| Formula | Symmetry | Case | Functional | Electron effective mass [m_e] |
|---|---|---|---|---|
| tetragonal LuYAl2O6 | P4/mmm | at 4.5 GPa | GGA-PBEsol | 0.44 |